Calculated properties

[RPBE at r2SCAN's lattice] α-quartz SiO2 [P3221], C on O's site next to C on Si's site, charge +2, C1 symmetry, local vibrational mode: the 3rd highest of 4 (remark: its lab check passed, but had no case like this): harm. freq. = 1403 cm⁻¹